DFT results

## boron replacing aluminum paired with oxygen replacing nitrogen at the 180-degree domain wall on (10-10) in wurtzite AlN, IDB* (zigzag) domain wall, defect charge +1, positions (0.333, 0.667, 0) and (-0.333, 0.333, 0) in units of the non-polar parent lattice vectors, 93 Å² of wall per defect
r2SCAN+rVV10 results
shortest oxygen bond in the energetically preferred domain: 1.84 Å
QB(O), lower-energy domain: -1.75 e

## Y in place of Al paired with O in place of N at the 180° domain wall on (10-10) in wurtzite AlN, the zigzag inversion boundary IDB*, charge +1, defect at (0.333, 0.667, 0) and (-0.333, 0.333, 0) of the non-polar parent's cell, one defect per 93 Å² of wall
r2SCAN+rVV10 results
shortest oxygen bond in the energetically preferred domain: 1.89 Å
QB(O), lower-energy domain: -1.73 e

## O-for-N substitution at the (10-10) 180° domain wall of wurtzite-structure AlN, zigzag wall with the IDB* structure, biaxial strain ⊥ c = +2%, q = +1, wall area 93 Å²/defect
r2SCAN+rVV10 results
shortest oxygen bond at the most stable domain-wall position: 1.95 Å
Bader charge of O at its most stable site at the domain wall: -1.79 e
shortest oxygen bond in the energetically preferred domain: 1.96 Å
QB(O), lower-energy domain: -1.80 e

## scandium replacing aluminum paired with oxygen replacing nitrogen at the 180-degree domain wall on (10-10) in wurtzite AlN, IDB* (zigzag) domain wall, defect charge +1, positions (0.333, 0.667, 0) and (0.333, 0.667, 0.5) in units of the non-polar parent lattice vectors, 93 Å² of wall per defect
r2SCAN+rVV10 results
shortest oxygen bond in the energetically preferred domain: 1.93 Å
QB(O), lower-energy domain: -1.72 e